With HSE06, we obtain for W_Hf defect near the interface between amorphous HfO2 and the amorphous InGa3Zn2O8 beneath it (0.6 Å into the amorphous HfO2 from interface 2, at a site bonded to 6 O) (remark: one site in one model; one charge is only metastable; this method missed its lab check) a transition level above valence band of amorphous InGa3Zn2O8 (+1/0) of 3.50 eV, a transition level below conduction band of amorphous InGa3Zn2O8 (+1/0) of -0.64 eV, a transition level above valence band of amorphous HfO2 (+1/0) of 3.43 eV and a transition level below conduction band of amorphous HfO2 (+1/0) of 2.13 eV.

Calculations on one impact of a neutral 15 eV Ar atom on amorphous SiO2 with 1.4 free OH per nm² (incident along the normal, aimed at a point 0.1 Å from the highest Si atom, on a line that passes 1.28 Å from O at the top and 1.96 Å from H 0.1 Å above the top, slab at 0 K) with r2SCAN molecular dynamics (remark: one trajectory, not a mean; a learned potential made the glass) yield a kinetic energy of the atoms that stay (at the run's end, after 181 fs) of 4.72 eV, a gain in potential energy (at the run's end, after 181 fs) of 6.55 eV and an energy carried off by the damping that stands for the surrounding solid (at the run's end, after 181 fs) of 1.41 eV.

With ωB97M-V//ωB97X-D3(BJ), we obtain for the gas-phase dissociation ZnMe2(thf)⁺ → ZnMe2 + THF⁺ (thf: tetrahydrofuran) (remark: not checked against measurements) a dissociation energy at 0 K of 1.79 eV.

Calculations on the reaction 3 RhCl(PF3)2(g) + 11 SiH3Cl(g) → Rh3Si4(s) + 6 PF3(g) + 7 SiCl2(g) + 33/2 H2(g) with RPBE//rev-vdW-DF2 (remark: this method missed its lab check, putting depositions too far uphill) yield an electronic reaction energy of 2.36 eV, a reaction free energy with each gas at 1 bar (200 °C) of -7.99 eV, a reaction free energy with each gas at 1 bar (300 °C) of -9.89 eV and a reaction free energy with each gas at 1 bar (400 °C) of -11.80 eV.